{"formula": "bare TiN(100)", "case": "Mo(CO)6 adsorbed on a full inhibitor layer of benzenethiol (bound by PhSH → C6H5S* + ½ H2; 2.8 per nm²), less one molecule per cell,, 1.78 nm² cell", "xc": "r2SCAN+rVV10", "remark": "not checked against measurements; its electronic state is in doubt", "adsorption energy for molecular (undissociated) adsorption, negative if favorable [eV]": -0.98}